Calculated properties

When a neutral missing O atom (V_{O}) (site 3 of 3) in GeSi2O6 in C2, #5 (periodic cell with 36 atoms) is calculated with PBE, the mean radial shift ⟨Δr⟩ of the defect's first neighbours (negative if inward) is -0.278 angstrom and the displacement d_max of the most displaced host atom is 0.596 angstrom.
When a neutral Ag vacancy (next to 8 Ag and 4 Zn) in MgAg6Zn in P4/mmm (32-atom cell, from the pure elements) is calculated with MACE-MPA-0 (machine-learned potential), the E_f is 0.64 eV.
When a (100) slab of Fe2Co5 in C2/m, #12 (t_film = 4.1 Å) is calculated with PBE, the density of states within about 0.2 eV of the Fermi energy is 0.931 states/eV per atom, the spin polarization near E_F is -64.94 % and the maximum atom-resolved spin moment is 2.819 Bohr magnetons.
When aluminium sulfide in R-3c, #167 is calculated with r2SCAN, the E_form is -1.23 eV per atom. When Al2S3 (P61) is measured, the formation enthalpy is -724 kJ/mol (single crystal, 298 K).
When a (110) slab of zinc-blende Si0.5Sn0.5 (slab thickness 6.4 Å, H-passivated) is calculated with HSE06@PBE, the ionization potential is 5.06 eV.
When a (311) slab of face-centered cubic aluminum (t_film = 10.9 Å) is calculated with PBEsol, the vacuum work function is 4.30 eV. Experiment gives Al (Fm-3m) a work function of 4.2 eV (approximate).
We ran PBE+D3(BJ) on the (100) surface of Si3C2Ge in Imm2 (9.7 Å film) (remark: doubtful: it includes the strain energy of another functional's geometry) and found that its E_surf is 1.63 J/m².
When a (110) slab of FeCo3 in Pmmm, #47 (t_film = 4.0 Å) is calculated with PBE, the density of states within about 0.2 eV of the Fermi energy is 1.011 states/eV per atom, the spin polarization near E_F is -63.53 % and the maximum atom-resolved spin moment is 2.643 Bohr magnetons.
We ran PBE+rVV10L on a 2D sheet of 1T-titanium diselenide in P-3m1, #164 (N = 3 layers) and found that its vacuum work function is 5.38 eV.
We ran PBE0 on the (010) surface of Cd3ZnO4 in C2/m (4.9 Å film) and found that its CBM depth below vacuum is 4.17 eV.
When ordered Sn0.5Si0.5O2 in Pmn21, #31 is calculated with PBEsol+D3(BJ), the E_form is -2.12 eV per atom.
We ran PBEsol on a (001)-oriented slab of Fe2CoO3 (approximately 13 Å thick, with Sn on the outermost Fe sites) and found that its vacuum work function is 3.98 eV.
We ran revPBE on Au replacing Mg (Au_{Mg}) (12-fold site) in Mg2In in P-62m, #189 (dopant: Au, 16.7%) and found that its density of states within about 0.4 eV of the Fermi energy is 0.367 states/eV per atom.
We ran PW91 on the (010) surface of PtZnGa2Al2 in R3m (6.3 Å film) and found that its vacuum work function is 4.48 eV.
When a neutral Si vacancy (next to 2 Ge and 2 Si) in Si3CGe2 in I-4m2 (30-atom cell) is calculated with PBEsol, the density of states within about 0.4 eV of the Fermi energy is 0.061 states/eV per atom.
When a (100) slab of PtNiAl2 in Pmn21, #31 (t_film = 4.1 Å) is calculated with PBE, the mean nearest-neighbour (NN) spacing is 2.488 angstrom, the slab thickness d between the centres of the outermost atoms is 2.120 angstrom and the shortest interatomic distance is 2.449 angstrom.